Calculated properties

With r2SCAN+rVV10, we obtain for ZnNa₄As₂ in R3̄m a formation enthalpy of -0.52 eV per atom.

Calculations on Bi₂Tl in P6/mmm with r2SCAN+rVV10 yield a formation enthalpy of 0.00 eV per atom.

Calculations on K3ReCl7 in Cm with r2SCAN+rVV10 yield a formation enthalpy of -1.67 eV per atom.

With r²SCAN, we obtain for Y₆Ge₂Se₃S in C2/m a formation enthalpy of -1.83 eV per atom.